* Ag3Bi2FrRb2 in R-3m: PBEsol (remark: doubtful) static dielectric constant κ 15
* BaCaTe2 in P4/mmm: r2SCAN+D3(BJ) largest normal-mode wavenumber at the simulation cell's Brillouin-zone center 138.9 cm^-1
* Ti4CoIrAl4 in P-1: PBEsol (remark: doubtful: it relaxed to a cell whose proportions differ from the given one's by over 8%) E_form -0.4 eV/atom
* BaMgO2 in P4/mmm: HSE06 calculated band-gap energy 1.5 eV
* GaPt2SbZr2 in I-42d, at p = 2 GPa: HSE06 calculated min. direct gap 1.454 eV
* AsBiLu2O8 in C2: SevenNet-0 (machine-learned potential) (remark: without LO-TO splitting) ω_max(Γ) 717 cm^-1
* Be3Zn2Se2Te3 in R3m: r²SCAN min. optical phonon freq. at Γ (imag. as negative) 40.17 cm^-1
* HfNa2O6Te in R-3: HSE06 ρ 6.269 g cm⁻³, mean NN distance 2.017 angstrom, lattice parameter a 5.502 angstrom, unit-cell edge length c 13.58 angstrom, mean bond length between the Hf site and its 6 nearest neighbours 2.066 angstrom